Calculated properties

According to r²SCAN+U, Cs3CoO3(O3) (space group C2/m) has a volume of 22 Å³ per atom.

According to DFT-r2SCAN, LiGdTe2 (space group R-3m) has a volume of 29 Å³ per atom.

According to DFT-r2SCAN, GdPd3 (space group Pm-3m) has a density of 11.36 g/cm³, an energy above competing phases of -159 meV/atom, a cohesive energy of 4.93 eV/atom and a states at Fermi level of 0.26 per eV per atom.

At the DFT-PBE level, CuAl2-type iron distannide shows a density of 8.48 g/cm³, an energy above competing phases of 14 meV/atom, a cohesive energy of 3.74 eV/atom and a states at Fermi level of 0.28 per eV per atom.

According to r²SCAN+U, Rb2CuTi2F12 (space group P21) has a volume of 15 Å³ per atom.

At the DFT-r2SCAN level, NaTcO(PO4) (space group Pnma) shows a calculated band gap of 1.5 eV.

At the DFT-PBE level, MnPd3 (space group P63/mmc) shows an energy of formation of -0.2 eV per atom.

According to r²SCAN+U, CsFe2O4 (space group C2) has a net moment of 0.0 μB per atom.

According to DFT-r2SCAN, SrIr3B2 (space group P6/mmm) has a density of 13.86 g/cm³, an energy above competing phases of 34 meV/atom, a cohesive energy of 6.50 eV/atom and a states at Fermi level of 0.16 per eV per atom.

At the DFT-HSE06 level, arsenopyrite-type RuSbTe (space group P21/c) shows a calculated band gap of 1.1 eV. Experimentally, it has a band gap of 0.5 eV (thermal gap, from data above 500 K, resistivity vs temperature).

According to DFT-PBE, Cs3K3As2 (space group P3m1) has a net moment of 0.0 μB per atom.

According to DFT-HSE06, Na2PdTe2 (space group Cmc21) has a net moment of 0.0 μB per atom.